First-principles data

formula, symmetry, method, width of the photon-energy range with hyperbolic dispersion [eV], mean imaginary dielectric constant ε₂ due to interband transitions at wavelengths of 800 to 2500 nm
SrMgAg₄In₂, "R-3m, No. 166", r2SCAN meta-GGA, 0.00, 31
HfZr₂Pt₂, "P4/mbm, No. 127", r2SCAN meta-GGA, 0.00, 49